{"formula": "Pt2Co7Fe5", "sg": "No. 12", "case": "Co_Fe (q = 0) center (next to 8 Co), 28-atom simulation cell", "xc": "vdW-DF", "density of states within about 0.4 eV of the Fermi level [states/eV per atom]": 0.968, "spin polarisation near the Fermi level [%]": -64.93, "net spin moment of the cell [μB]": 52, "largest spin moment on one atom [μB]": 2.809}
{"formula": "HfAg2BaSe4", "sg": "No. 23", "xc": "HSE06", "volume [Å³/atom]": 28.6}
{"formula": "NbTiHfTe6", "sg": "No. 8", "xc": "r2SCAN+D3(BJ)", "density of states within about 0.4 eV of the Fermi level [states/eV per atom]": 0.502, "shear modulus (Hill average) [GPa]": 16.42, "Young's modulus (Hill average) [GPa]": 41.51, "energy of mixing from Hf2NbTe6 and Ti2NbTe6 in the C2/m structure [meV/atom]": 3.872, "Poisson's ratio (Hill average)": 0.264}
{"formula": "CrTi3TaC5", "sg": "R3m", "case": "Nb substituting for Ti (site 3 of 3), 1 in 12", "xc": "PBEsol", "remark": "doubtful: the cells may differ in a second way, such as a distortion that only some of them made, so their differences needn't come from the stated change", "substitution energy [eV]": 0.02}
{"formula": "ordered CdS0.6Te0.4", "sg": "No. 44", "xc": "PET-OMat-S (machine-learned potential)", "lowest optical phonon at the zone centre (negative if imaginary) [cm⁻¹]": 30.67}
{"formula": "MgTiCu4", "sg": "F-43m", "xc": "rev-vdW-DF2", "density of states within about 0.4 eV of the Fermi level [states/eV per atom]": 0.707}
{"formula": "SnAg4 (110) surface", "sg": "No. 87", "case": "4.6 Å slab", "xc": "HISS", "work function [eV]": 3.79}
{"formula": "RuLaBa2O6", "sg": "No. 148", "case": "Y_Ba center, substituted fraction x = 1/6", "xc": "PBE0", "remark": "not the ground state; doubtful", "computed widest gap near the Fermi level [eV]": 1.071}
{"formula": "Si5C", "sg": "No. 8", "case": "Al_Si center (site 3 of 10), substituted fraction x = 1/30", "xc": "PBEsol", "substitution energy [eV]": 0.01}
{"formula": "GaNi2ZrHfSb", "sg": "No. 43", "xc": "MS1", "remark": "doubtful: it includes the strain energy of another functional's geometry", "energy of formation [eV/atom]": -0.77}
{"formula": "Ge2TeSe4S2", "sg": "No. 8", "xc": "r2SCAN+rVV10", "energy of formation [eV/atom]": -0.12}
{"formula": "rock-salt HfC", "sg": "No. 225", "xc": "mBEEF", "density of states within about 0.4 eV of the Fermi level [states/eV per atom]": 0.122}